Task: estimate the r²SCAN result for a neutral Hf vacancy (site 3 of 3) in Hf5C3Sn2 (C2/m) (30-atom cell).
Answer: average DOS within approximately ±0.4 eV of the Fermi level 0.288 states/eV per atom

Task: estimate the optB88-vdW result for Sb substituting for Ge in AlPt₇Ge₂ (I4/mmm) (1 in 6).
Answer: average DOS within approximately ±0.4 eV of the Fermi level 0.409 states/eV per atom

Q: What does MVS give for Ir₂ZrCa (P4/mmm)?
A: The average DOS within approximately ±0.4 eV of the Fermi level is 0.340 states/eV per atom.

Q: What does OFR2 give for In₈PdCa₂ (P4/mmm)?
A: The average DOS within approximately ±0.4 eV of the Fermi level is 0.429 states/eV per atom.

Task: estimate the mBEEF result for ZnCr₂C (P6₃/mmc).
Answer: average DOS within approximately ±0.4 eV of the Fermi level 0.639 states/eV per atom and spin polarization near the Fermi level 15.24 %

Q: What does LDA give for GaCu₂Ti (Fm-3m)?
A: The average DOS within approximately ±0.4 eV of the Fermi level is 0.449 states/eV per atom.

Task: estimate the r²SCAN result for Sb substituting for P (site 3 of 5) in Nb8As3P5 (Pmm2) (20% Sb).
Answer: average DOS within approximately ±0.4 eV of the Fermi level 0.306 states/eV per atom

Q: What does r2SCAN+D3(BJ)-ATM give for a neutral vacancy on the Cu sublattice (next to 3 Al and 9 Cu) in Al₂Cu₃Ag₂ (R3m) (28-atom cell)?
A: The average DOS within approximately ±0.4 eV of the Fermi level is 0.290 states/eV per atom.

Q: What does r²SCAN give for Si substituting for Ga in Ga₂TiHf₂ (P4/mbm) (1 in 12)?
A: The average DOS within approximately ±0.4 eV of the Fermi level is 0.596 states/eV per atom, the spin polarization near the Fermi level is -5.10 %, the cell spin magnetic moment is 12.32 μB and the maximum site-projected spin moment is 1.174 μB.

Task: estimate the HSE12s result for CoZr₂Hf (Cmc2₁).
Answer: average DOS within approximately ±0.4 eV of the Fermi level 0.947 states/eV per atom and ΔE_mix vs. Cmcm Zr₃Co and Cmcm Hf₃Co 4.214 meV per atom

Q: What does r²SCAN give for Ga₅CoEr (P4/mmm)?
A: The average DOS within approximately ±0.4 eV of the Fermi level is 0.651 states/eV per atom, the spin polarization near the Fermi level is -57.20 % and the maximum site-projected spin moment is 2.828 μB.

Q: What does LDA give for Al substituting for Fe in orthorhombic FeB₄ (1 in 8)?
A: The average DOS within approximately ±0.4 eV of the Fermi level is 0.351 states/eV per atom.

Task: estimate the HSE result for Hg substituting for Au in InAu₂Pd (P4/mmm) (1 in 16).
Answer: average DOS within approximately ±0.4 eV of the Fermi level 0.336 states/eV per atom

Q: What does HSE12s give for B substituting for C (next to 3 Mo and 3 Zr) in MoTiZr₂C₄ (R3m) (1 in 16)?
A: The average DOS within approximately ±0.4 eV of the Fermi level is 0.180 states/eV per atom.

Task: estimate the rev-vdW-DF2 result for a neutral Ge-on-Rh antisite (site 1 of 3) in Rh₄La₂Ge₃Si (P-4m2) (40-atom cell).
Answer: average DOS within approximately ±0.4 eV of the Fermi level 0.624 states/eV per atom

Q: What does r²SCAN give for CeSrI₄ (C2/c)?
A: The average DOS within approximately ±0.4 eV of the Fermi level is 0.438 states/eV per atom, the spin polarization near the Fermi level is 71.95 % and the maximum site-projected spin moment is 1.479 μB.